Task: estimate the PET-OMat-S (machine-learned potential) result for trigonal ordered Cd0.5Hg0.5S0.5Se0.5 (P3m1) (+0.75% uniaxial strain parallel to [11-20]).
Answer: mean atomic volume 29 Å^3/atom

Q: What does DFT-PBEsol give for cubic ordered Ba0.5Sr0.5TiO3 (Fm-3m) ((111) plane strained biaxially by -3%)?
A: The a-axis length is 7.779 angstrom, the crystal density is 5.888 g/cc, the average nearest-neighbour interatomic distance is 2.097 angstrom, the shortest Ti–neighbor distance in the first coordination shell is 1.944 angstrom, the longest Ti bond length in the first coordination shell is 1.945 angstrom and the lattice strain perpendicular to the (111) planes is 1.909 %.

Q: What does DFT (LDA) give for tetragonal TiO2 (P42/nmc) (at 6 GPa) (remark: doubtful: it includes the strain energy of another functional's geometry)?
A: The enthalpy relative to the fluorite phase is -105.7 meV per atom.

Q: What does DFT-r2SCAN give for monoclinic ordered PtS1.25Se0.75 (Pm) (remark: doubtful: it includes the strain energy of another functional's geometry)?
A: The heat of formation is -0.4 eV/atom.

Q: What does DFT (LDA) give for hexagonal CuMgS2 (P-6m2)?
A: The net magnetic moment μ is 0.0 μ_B/atom.

Task: estimate the DFT-PBEsol result for LaNiGa2 (Cmmm) (at 6 GPa).
Answer: DOS within ~0.2 eV of EF 0.708 states/eV per atom

Task: estimate the PBE+U result for orthorhombic Be3CoO4 (Amm2) (remark: not the ground state).
Answer: largest on-site spin moment 2.400 Bohr magnetons

Task: estimate the vdW-DF-cx result for orthorhombic BAl2As2Sb (Imm2) (remark: doubtful: it includes the strain energy of another functional's geometry).
Answer: heat of formation -0.1 eV/atom

Task: estimate the DFT-PBE result for InAl2N3 (Cmc21).
Answer: B0 169 GPa

Q: What does DFT-PBE give for a two-dimensional structure of ordered Sn0.25Ge0.75Se (ε_biax = +0.8% in plane) (remark: doubtful)?
A: The CBM depth below vacuum is 3.3 eV.

Task: estimate the HSE06@PBE result for orthorhombic ordered Sn0.5Ge0.1Si0.4 (Imm2) ((001) plane strained biaxially by -3%).
Answer: computed band gap 0.6 eV

Q: What does DFT-PBE give for rock-salt SrSe (Fm-3m)?
A: The computed band gap is 2.3 eV.
Measurements on SrSe (Fm-3m) find a band gap of 3.81 eV (NaCl type, single crystal, 2 K, indirect, X conduction band to Γ valence band).

Q: What does rigid-ion Morse (force field) give for MgZn3O4 (P3m1) (+0.5% biaxial strain in the (0001) plane)?
A: The strain energy is 0.298 meV per atom and the average in-plane stress (tensile positive) is 0.810 GPa.

Task: estimate the PBE+D3(BJ) result for orthorhombic ordered Hf0.25Zr0.25Ti0.5O2 (Pmm2).
Answer: a-axis length 3.470 angstrom, lattice constant b 3.510 angstrom, cell parameter along the c axis 10.36 angstrom, crystal density 6.495 g/cc and average nearest-neighbour interatomic distance 1.984 angstrom

Q: What does DFT-r2SCAN give for orthorhombic Na2Co2C3O9 (Amm2)?
A: The largest on-site spin moment is 2.660 Bohr magnetons.

Q: What does DFT (LDA) give for hexagonal SbVS4 (P63/mmc) (AFM, alternating (0001) planes)?
A: The net magnetic moment μ is 0.0 μ_B/atom.

Q: What does PET-MAD-S 1.6 (machine-learned potential) give for Ga7PAs6 (R3)?
A: The B0 is 65 GPa.

Task: estimate the PBE+D3(BJ) result for a two-dimensional structure of ordered GaSe0.5S0.5 (ε_biax = +3% in plane) (remark: doubtful).
Answer: ionization energy 5.7 eV

Q: What does DFT (LDA) give for hexagonal ordered W0.5Mo0.5Te2 (P-6m2)?
A: The Hill-averaged shear modulus GH is 38.70 GPa, the E_Hill is 90.65 GPa, the elastic tensor component C11 is 147.0 GPa, the elastic tensor component C12 is 30.49 GPa and the elastic tensor component C13 is 14.29 GPa.

Task: estimate the DFT (LDA) result for ScBAs2 (P3m1).
Answer: N(EF) 0.628 states/eV per atom and average Fermi velocity 2.579 10⁵ m/s

Q: What does HSEsol give for Ba2ScNbO6 (P4/mmm)?
A: The computed band gap is 1.6 eV.

Q: What does SevenNet-0 (machine-learned potential) give for CsMnH3 (Pm-3m)?
A: The Hill-averaged shear modulus GH is 31.35 GPa, the E_Hill is 75.37 GPa, the largest normal-mode wavenumber at the simulation cell's Brillouin-zone center is 1319 cm⁻¹, the νH is 0.202, the polycrystalline P-wave velocity is 4.249 km s⁻¹ and the transverse sound velocity vt of the polycrystalline aggregate is 2.597 km s⁻¹.

Q: What does DFT-PBE give for monoclinic YInSc5N7 (Cm) ((001) plane strained biaxially by -2%)?
A: The mean atomic volume is 12 Å^3/atom.

Q: What does HSE06@PBE give for a two-dimensional structure of ZnGeBr6 (lattice fixed to that of CdGeBr6)?
A: The computed minimum direct band gap is 2.651 eV.